When the reaction Si3H8(g) + H* → Si2H5* + SiH4(g) (exchange with a surface group; the molecule's Si atom gives one of its own H atoms to the leaving group, and takes the surface's) at a surface Si atom at a step's edge on H/Si(001)-(2×1) with unrebonded SB-type steps (4.73 nm² cell) is calculated with transition-state theory on r²SCAN+rVV10 (remark: not checked against measurements), the common logarithm of the rate constant in s⁻¹ for the adsorbed reactant to cross the barrier at 800 °C is 4.5 and the common logarithm of the rate constant in s⁻¹ for the adsorbed reactant to cross the barrier at 1000 °C is 5.7.
When the reaction O-H* + SiMe3(OEt) → O-SiMe2(OEt)* + CH4 (first ligand exchange) on α-cristobalite SiO2(101) with 4.9 single silanols per nm² (1.63 nm² cell) is calculated with transition-state theory on HSE06-D3(BJ)//r²SCAN+rVV10 (remark: r2SCAN+rVV10 missed its lab check on barriers), the common logarithm of the rate constant in s⁻¹ for the adsorbed reactant to cross the barrier at 100 °C is -14.7, the common logarithm of the rate constant in s⁻¹ for the adsorbed reactant to cross the barrier at 200 °C is -9.1, the common logarithm of the rate constant in s⁻¹ for the adsorbed reactant to cross the barrier at 300 °C is -5.5 and the common logarithm of the rate constant in s⁻¹ for the adsorbed reactant to cross the barrier at 400 °C is -3.0.
We ran transition-state theory on ωB97M-V//r²SCAN+rVV10 with a CCSD(T) cluster correction on the etch step (*Si)2GeF2 + HF(g) + H2O(g) → (*Si)GeF3 + *SiH + H2O(g) (HF breaking the Ge-Si back bond, with H2O as the proton's relay; once the site has reacted with 1 HF) on Si0.5Ge0.5(100)-(2×1) surface, each dimer atom capped by one H (at a site where one Ge atom starts bonded to F at 1.74, F at 1.76, Si at 2.39, Si at 2.39 Å, 1.22 nm² cell) (remark: r2SCAN+rVV10 missed its lab check on barriers; a lower path may exist; one random arrangement of the alloy) and found that its lg(k/s⁻¹) at 25 °C, reactant already adsorbed is -24.9, its lg(k/s⁻¹) at 250 °C, reactant already adsorbed is -9.1 and its lg(k/s⁻¹) at 600 °C, reactant already adsorbed is -0.7.